## TiO2, O migration by the vacancy mechanism, rutile, charge +2
RPA+ on r2SCAN's orbitals results
remark: In 72 sites r2SCAN's value is 1.66 eV, so it may not be converged with the cell's size; not checked against measurements
activation barrier for one jump of 2.95 Å (third-shortest jump length): 1.89 eV

## Al2O3, Na migration by the interstitial mechanism, corundum, charge +1
DFT-HSE06 results
remark: this method missed its lab check
Em in the (0 0 1) plane: 2.59 eV

## zircon-type hafnium orthosilicate, diffusion of interstitial boron, q = -1
CCSD(T) embedded in RPA+ results
remark: this method missed its lab check
migration barrier along [0 1 0]: 1.29 eV

## bcc niobium metal, diffusion of the Re_Nb-V_Nb complex
DFT-r2SCAN results
three-dimensional migration energy: 1.92 eV
highest saddle-point energy for solute jumps: 1.92 eV
diffusivity activation energy EA: 4.57 eV
vacancy formation energy (VFE): 2.82 eV
binding energy of the solute-vacancy pair (positive when bound): 0.18 eV

## orthorhombic disilicon dinitride oxide, diffusion of interstitial cobalt, q = 0, unpaired electrons: 1
DFT-r2SCAN results
remark: this method missed its lab check
migration barrier along [0 0 1]: 0.64 eV

## hexagonal boron nitride, diffusion of interstitial copper, q = 0, unpaired electrons: 1
CCSD(T) embedded in RPA+ results
remark: The program warned of lost_moment; this method missed its lab check
Em in the (0 0 1) plane: 0.21 eV

## tetragonal stannous oxide, diffusion of interstitial iron, q = +1, unpaired electrons: 3
DFT-r2SCAN results
remark: this method missed its lab check
Em in the (0 0 1) plane: 0.46 eV

## tetragonal zirconium oxide, diffusion of interstitial hydrogen, q = -1
RPA+ on r2SCAN's orbitals results
remark: this method missed its lab check
three-dimensional diffusion barrier: 1.15 eV

## SiC, Ge migration by the vacancy mechanism, 4H, on Si's site, paired with a vacancy of Si, charge -2, unpaired electrons: 2
DFT-HSE06 results
remark: this method missed its lab check
Em in the (0 0 1) plane: 3.05 eV

## zinc blende indium(III) phosphide, diffusion of interstitial tin, q = 0
DFT-HSE06 results
three-dimensional migration energy: 0.86 eV

## strontium tin arsenide (Sr5Sn2As6) [Pbam, No. 55], migration of the strontium vacancy, ion charge: 2, path: the easiest
r2SCAN+rVV10 on a learned potential's paths results
E_mig: 0.60 eV

## rhombohedral lithium tantalate, diffusion of interstitial aluminum, q = +3
DFT-r2SCAN results
Em in the (0 0 1) plane: 2.49 eV
three-dimensional diffusion barrier (upper limit): 2.66 eV